Simulation summary

compound	symmetry	theory	density of states within about 0.4 eV of the Fermi level [states/eV per atom]
Mo₂Se₅Te₃Ti₂	P3m1	vdW-DF3-opt1	0.436